Calculated properties

[PBEsol ΔSCF on r2SCAN+rVV10 geometries] clean (111) surface of rhodium, surface Rh atom (bonded to 9 Rh, and to Cl and Ga of the adsorbate; 0.1 Å above the adsorbate-free surface's top heavy atom) beside reacted GaCl3 (split into ClGa (on Rh) and 2 × Cl (on Rh)), θ = 1.01 nm⁻² (remark: its lab check passed, but had no case like this; other products may be lower): BE(Rh 3d5/2) relative to the Fermi edge with single-line experimental calibration = 306.87 eV, ΔBE(Rh 3d5/2) vs. the substrate peak = -0.35 eV